Computed values

[LAK on r2SCAN+rVV10 geometries] V-doped 2H-MoTe2 (P63/mmc) with 2% of Mo sites substituted (2.6×10²⁰ cm⁻³), layered bulk, periodic dopants (q = 0), undoped r2SCAN+rVV10 cell, w/o SOC (remark: the same calculation in HSE06 missed its lab check): calculated bandgap shift of the undoped host with the same number of holes and a uniform compensating background = 0.000 eV
[HSE06] Al4Sb3As (space group P-43m, #215), zinc substitutional on aluminum, ordered alloy, chemical potentials referenced to the elemental phases (remark: not checked against measurements): formation energy for E_F in the middle of the band gap = 0.48 eV, lowest-formation-energy charge state at midgap = -1 e, E_form at the VBM (q = 0) = 0.94 eV, E_form at the VBM (q = -1) = 1.19 eV
[HSE06] cubic boron nitride, cobalt substitutional on boron, charge +1, spin 1/2, about Cs symmetry, nucleus: N with 3 B at 1.56 to 1.57 Å and 1 Co at 1.75 Å, 1.75 Å from the atom with the most spin, mean of 2 alike: p-orbital spin population in the atom's PAW sphere = -0.041 electrons
[a mean-field microkinetic model on RPBE//rev-vdW-DF2 (worse than guessing on published processes)] thermal ALD of Pt on Pt(111) from Pt(CH3)2(CO)2, then HCOOH, doses: 10 Pa for 2 s then 100 Pa for 10 s, with 5 s purges (remark: this model missed its lab check; the model has no sink for the precursor's carbon, so any that stays limits growth; saturation is unsure, as dense layers rebuild the surface; no growth of Pt, with solid C favoured; that may be false, as this functional puts deposition too far uphill): net GPC (Pt, 100 °C) = 0.00 atoms/nm², net GPC (Pt, 200 °C) = 0.00 atoms/nm², net GPC (Pt, 300 °C) = 0.00 atoms/nm², net GPC (Pt, 400 °C) = 0.00 atoms/nm²
[r2SCAN molecular dynamics] aminated monoclinic HfO2(001), with 3.8 bridging NH2 and 3.8 bridging OH per nm², then modified (NH2 replaced by Br: 0.9 per nm²), recoil ejection of Br from the surface, outward normal impulse on the bromine atom, bound to 1 surface hafnium atom and recessed 0.19 Å from the highest atom, recoil energy 5.912 eV, one trajectory in a 1.06 nm² cell at 0 K: Br height change z(14.8 fs) − z(0) = 0.55 Å, Br height change z(28.3 fs) − z(0) = 1.03 Å, Br height change z(43.3 fs) − z(0) = 1.53 Å, Br height change z(58.3 fs) − z(0) = 2.00 Å, Br height change z(76.3 fs) − z(0) = 2.54 Å, Br height change z(92.8 fs) − z(0) = 3.01 Å
[r²SCAN] B-niobium pentoxide (space group C2/c, #15), beryllium substitutional on niobium: number of singly occupied orbitals in the +3 charge state = 0.0, number of singly occupied orbitals in the +2 charge state = 1, number of singly occupied orbitals in the +1 charge state = 0.0, number of singly occupied orbitals in the 0 charge state = 1, number of singly occupied orbitals in the -1 charge state = 0.0, number of singly occupied orbitals in the -3 charge state = 0.0
[r2SCAN + harmonic transition-state theory] ruthenium dioxide (space group P42/mnm, #136), interstitial chlorine (Cl_i) diffusion, kick-out configuration with Cl in place of O at the energy minimum, transport along the fastest axis [001], 1 bar Cl2 atmosphere, hypothetical dilute solution with no compound forming (remark: not checked against measurements; run without spin, though r2SCAN would give the crystal moments; one saddle of the network is mostly a move of host atoms, with an assumed prefactor; an unconverged hop may be higher; reaching this path from the most stable site may cost more): log₁₀[Φ/(atoms m⁻¹ s⁻¹)] at 100 °C = -66.3, log₁₀[Φ/(atoms m⁻¹ s⁻¹)] at 400 °C = -29.0, log₁₀[Φ/(atoms m⁻¹ s⁻¹)] at 800 °C = -11.7
[r2SCAN+rVV10] monoclinic Hf0.75Zr0.25O2, space group P21/c, doped with aluminum (6.25% of cation sites) and containing 1.56% compensating oxygen vacancies, unstressed, disorder represented by a single Hf23Zr7Al2O63 quasirandom cell (remark: not checked against measurements): calculated VBM–CBM gap (counting any defect levels) = 4.4 eV
[r²SCAN] non-crystalline Ga-Zn oxide of metal composition Ga:Zn = 2:1, Ga atom (bonded to 4 O; 3.99 Å from the defect) at an O vacancy holding one H (charge +1; as H on metal; the missing O was bonded to 3 Ga; nearest metals Ga at 1.6 Å, Ga at 2.2 Å, Ga at 2.7 Å, Zn at 3.2 Å and Ga at 3.5 Å) (remark: such values missed their lab check; a learned potential made the glass): C_Q (e²qQ/h) of ⁷¹Ga = 23.7 MHz, EFG asymmetry parameter η = 0.89
[PBEsol on rescaled r2SCAN geometries] copper (space group Fm-3m, #225), free-standing (100) nanofilm (thickness 1.07 nm), 6-atomic-layer slab, ordered Cl adsorption on the top side at a coverage of 7.8 × 10¹⁴ atoms/cm²: Fermi-level DOS normalized per conductor atom = 0.239 states/(eV atom)
[PBEsol ΔSCF on r2SCAN+rVV10 geometries] bare θ-TaN(0001), ending in Ta, Cl atom (bonded to 3 Ta of the surface) of reacted MoO2Cl2 (split into ClMo (on Ta), 2 × O (on Ta) and Cl (on Ta)), coverage 1.12 per nm² (remark: not checked against measurements; the surface is metastable, as it has a lower form; other products may be lower): BE(Cl 2p3/2) + Φ(adsorbate-free surface) − BE(Cl 2p3/2, Cl bonded to Mo in MoO2Cl2 gas) = -1.22 eV
[r2SCAN+rVV10] amorphous La2Si2O7, reaction La-O + NH3 → La-NH2 + H-O of one molecule with one La-O bond, at one 2.16 Å bond picked for a low transition state and for a low product, with the attacked La bonded to 6 O, and the leaving O to 3 La at angles of 127° and 138° to the bond, at the transition state (remark: a learned potential made the glass; the attacked bond doesn't fully break): atoms-in-molecules (AIM) charge on the La undergoing attack = 2.21 e, QTAIM charge of the leaving O atom = -1.35 e, Bader charge of the molecule-derived N = -1.43 e, q_Bader(transferred H) = 0.56 e
[r²SCAN] niobium arsenide (space group I41md, #109), free-standing (100) nanofilm (thickness 0.69 nm), 4-layer slab (remark: magnetic here, unlike the bulk, perhaps spuriously; functionals differ widely on its moments; another spin state competes): Fermi-level DOS per atom = 0.547 states/(eV atom)
[rev-vdW-DF2] ZrCpCl3 adsorbed on Si-terminated ZrSi2(021) (axes c < a < b) (remark: this method missed its lab check): adsorption energy (negative values indicate binding) = -1.55 eV, formation energy relative to Zr(s), CH4(g), HCl(g) and H2(g) = -1.16 eV
[RPBE] Al3Li (space group Pm-3m), Al-Li divacancy (remark: the same calculation in r2SCAN missed its lab check on diffusion in compounds; its lowest form is 2 × Li vacancy plus Li on Al's site): transition-state energy referenced to the unreconstructed defect = 0.44 eV
[r²SCAN] 3C-silicon carbide (space group F-43m, #216), carbon on the silicon site adjacent to carbon on the silicon site, 3C polytype, charge +2, Cs symmetry, local vibrational mode: the 2nd highest of 6 (remark: the structure may be metastable in r2SCAN; may lie within the host's longitudinal optical band): Δω_harm (¹²C→¹³C at both defect C atoms) = -20.5 cm-1
[PBEsol] a single Bi adatom on Rh(110) (remark: the same calculation in r2SCAN+rVV10 missed its lab check on metal adatoms): energy of adsorption from the free atom (negative for stable adsorption) = -5.331 eV
[r2SCAN+rVV10] bare RuAl(110) surface, surface Ru atom (bonded to H, 6 Al and 4 Ru, and to C of the adsorbate; 0.1 Å above the adsorbate-free surface's top heavy atom) beside intact adsorbed CoCp2, θ = 1.00 nm⁻² (remark: partly dissociated, with a bond stretched by over 18%; may be in another magnetic state; at best metastable, as a reacted form is lower): interatomic distance between bonded Ru and H atoms = 1.79 Å, shortest Ru–Al bond length = 2.58 Å, longest Ru–Al bond length = 2.66 Å, shortest Ru–Ru bond = 2.95 Å, max. Ru-Ru bond distance = 3.03 Å, Ru(surface)-C(adsorbate) bond distance = 2.13 Å
[B3LYP-D4/C-PCM] the aqueous cleavage of the Ta-O bond of TaO(OH)2-OTaO(OH)2 (a cluster model of Ta2O5) by OH⁻, 6 further explicit waters, etchant at 1 mol/L, hydrolysis (remark: this method missed its lab check; the metal has fewer neighbors than in many solids, so may react far more easily than its film; the metal may hold too few waters; ωB97M-V's barriers on metals are below measured ones; forms with a further bridge, which can be much lower, were left out): G(top) − G(bottom) at 25 °C for the two points that set the ωB97M-V barrier = 52.4 kJ/mol
[HSE06] N vacancy near the Si3N4/polar-GaN interfaces, amorphous Si3N4 on GaN(000-1) (N face), interface no. 2, 2.2 Å from the interface into the Si3N4, site with 3 Si nearest neighbours (remark: one site in one model): total spin magnetisation in charge state -1 = 0.00 μB, shortest distance between Si atoms on opposite sides of the vacancy, charge state -1 = 2.62 Å
[r²SCAN] amorphous CaMgSi2O6 with one added In atom, for q = +1, averaged over cells with only the lowest-energy site of each counted (remark: this method missed its lab check; a learned potential made the glass): first-neighbour distance of the In atom = 2.34 Å
[r2SCAN with semicore states] amorphous In-Zn oxide (In:Zn = 1:5), O atom (bonded to 3 Zn at 1.88 to 1.94 Å), defect-free, quenched sample 6 (remark: such values missed their lab check; a learned potential made the glass; the sign means little, as η is near 1): ¹⁷O NMR quadrupolar coupling parameter C_Q = -2.74 MHz
[DD-RSH-CAM] rutile germanium dioxide, potassium substitutional on germanium (remark: the host's gap may be too wide): charge-state transition level (2+/3+) referenced to the VBM = 1.09 eV, charge-state transition level (2+/3+) under the CBM = 4.10 eV, charge-state transition level (1-/2+) referenced to the VBM = 1.81 eV, charge-state transition level (1-/2+) under the CBM = 3.38 eV
[PBEsol ΔSCF on r2SCAN+rVV10 geometries] bare W(110), C atom (in C12H30MoN4; bonded to N and 3 C; one of 2 alike) of reacted Mo(NtBu)2(NMe2)2 (split into C10H24MoN3 (on W) and C2H6N (on W)), coverage 0.67 per nm² (remark: its lab check passed, but had no case like this; other products may be lower): C 1s core-level binding energy relative to E_F (calibrated against one experimental peak) = 285.94 eV
[rev-vdW-DF2//r2SCAN+rVV10] (001) surface of SnF4, reaction Sn(HCOO)* + F* + HCOOH(g) → Sn(HCOO)2* + HF(g) at a top Sn atom (originally bonded to 6 F), simulation cell with a 1.65 nm² cross-section parallel to the surface (remark: not checked against measurements): ligand-uptake reaction energy = 0.04 eV
[r2SCAN on HSE06 geometries] wurtzite aluminum nitride (space group P63mc, #186), calcium substitutional on aluminum adjacent to a sulfur substitutional on nitrogen, charge +1, spin 1/2, about Cs symmetry, nucleus: N with 3 Al at 1.83 to 1.85 Å and 1 Ca at 2.16 Å, 3.78 Å from the atom with the most spin, mean of 2 alike: C_Q(¹⁴N) = -0.97 MHz, ∫(ρ↑ − ρ↓) dV over the atom's Voronoi cell = 0.044 electrons
[B2GP-PLYP-D3(BJ)//ωB97X-D3(BJ)] gaseous HfCl3(hmds), name: (bis(trimethylsilyl)amido)trichlorohafnium (remark: not checked against measurements): vertical ionization potential = 9.43 eV, adiabatic ionization energy (AIE) = 8.85 eV, vertical electron affinity EA_v = 0.00 eV, adiabatic electron affinity EA_ad = 0.79 eV, vertical detachment energy of the anion = 1.77 eV
[binary-encounter-Bethe (BEB) theory on G0W0 levels//ωB97X-D3(BJ)] gaseous WF4, name: tungsten tetrafluoride (remark: not checked against measurements): total ionization cross section at an incident electron energy of 70 eV = 8.51 Å², total ionization cross section at an incident electron energy of 100 eV = 9.01 Å², total ionization cross section at an incident electron energy of 200 eV = 8.15 Å², total ionization cross section at an incident electron energy of 500 eV = 5.35 Å², total ionization cross section at an incident electron energy of 1000 eV = 3.40 Å²
[ωB97X-D3(BJ)] gaseous Pt(vtms)(CO)2, name: dicarbonyl(vinyltrimethylsilane)platinum: shortest centre–ligand Pt–C bond distance = 1.936 Å, longest centre–ligand distance r_max(Pt–C) = 2.128 Å, C–Pt–C valence angle = 109 degrees, smallest C-Pt-vtms angle = 125 degrees, largest C-Pt-vtms angle = 127 degrees
[r2SCAN+rVV10] cluster of 5 Nb atoms on α-cristobalite SiO2(101) terminated by 2.4 OSi(CH3)3 and 2.4 OH groups per square nanometer, lowest-energy non-flat-lying structure (remark: may include a change of the surface itself; an atom lies within the surface): shortest Nb-Nb distance in the cluster = 2.39 Å, shortest adsorbate–H(surface) distance = 2.16 Å, net Bader charge of the cluster = 1.52 e, net Hirshfeld spin moment of the cluster = 0.7 μB, metal–support adhesion energy of the whole cluster, with the free cluster held in its adsorbed shape (positive if bound) = 2.66 eV
[DD-RSH-CAM] sphalerite (zinc sulfide), molybdenum substitutional on zinc: free-to-bound emission linewidth at room temperature (hole capture in charge state 0) = 0.37 eV
[r²SCAN] glassy In2O3, In atom (bonded to 6 O; to 5 O without the defect; 2.83 Å from the defect) at interstitial H (charge -1; as a hydroxyl; nearest metals In at 2.5 Å, In at 2.6 Å, In at 2.8 Å, In at 2.8 Å and In at 3.0 Å) (remark: not checked against measurements; a learned potential made the glass; it may ionize in a larger cell; metals trap two of the electrons, and in HSE06 such forms are almost never as stable as charge +1; includes a lasting rearrangement of the glass; without the cell's charged background, about 0.2 eV higher per unit of positive charge; with the core hole its sign may differ): initial-state In 1s core-level binding energy shift relative to the In average in the defect-free film = 0.08 eV, In 1s binding energy shift in the initial-state approximation, relative to the same atom without the defect = 0.13 eV